[r²SCAN+rVV10] a 5-atom Pd cluster on Rh(111), unreacted with the surface (remark: this method missed its lab check; the program warned about an electronic state; the slab's magnetism may be an artefact): energy of the heaped or upright form less the flat-lying form = 1.07 eV
[HSE06-D3(BJ)//r²SCAN+rVV10] (-111) crystal plane of beta-phase ZrF4, as a surface, reaction Zr* + 4 F* + 2 H2(g) → Zr vacancy + ZrH2F2(g) + 2 HF(g) at a top Zr atom (originally bonded to 6 F), cell area 1.80 nm² (remark: r2SCAN+rVV10 missed its lab check on which materials etch): overall reaction energy per atom removed = 6.67 eV
[RPBE on r²SCAN geometries] pristine Al(100) after an uptake of 6.3 F atoms nm⁻², recoil ejection of F from the surface, 1.27 nm² slab at 0 K, outermost F launched along the outward normal, 1 bond to substrate Al (remark: the same calculation in r2SCAN missed its lab check on differences between elements' cohesive energies): frozen-atom removal energy (to take neutral F far away with every atom frozen) = 6.86 eV
[PBE0-D3(BJ)/SMD//B3LYP-D4] the aqueous cleavage of the Ge-Si bond of Ge(SiH3)2(OH)-SiH3 (a cluster model of SiGe) by NH2O⁻, 3 further explicit waters, etchant at 1 mol/L, associative path (remark: this method missed its lab check): Gibbs energy of the reactant complex relative to the separated reactants (25 °C) = -2.9 kJ/mol, Gibbs energy of the first transition state relative to the separated reactants (Ge-O forms and H transfer, 25 °C) = 19.4 kJ/mol, Gibbs energy of the first intermediate relative to the separated reactants (adduct, 25 °C) = 16.2 kJ/mol, Gibbs energy of the second intermediate relative to the separated reactants (with the bond broken and a new group on the center, 25 °C) = 80.8 kJ/mol, Gibbs energy of the third transition state relative to the separated reactants (H transfer, 25 °C) = 87.5 kJ/mol, Gibbs energy of the product complex relative to the separated reactants (25 °C) = 12.9 kJ/mol